| Formula | Symmetry | System | Functional | Remark | Charge-state +2 formation energy (EF at the VB maximum) [eV] | Charge-state +1 formation energy (EF at the VB maximum) [eV] | Charge-state 0 formation energy (EF at the VB maximum) [eV] |
|---|---|---|---|---|---|---|---|
| Ba2SiSe4 | P21/m | point defect V_Se, Wyckoff position 4f (0.01, 0.51, 0.28), growth conditions most favorable for the defect | r²SCAN+rVV10 with HSE06 band edges | further charges may be stable | -0.60 | 0.26 | 1.30 |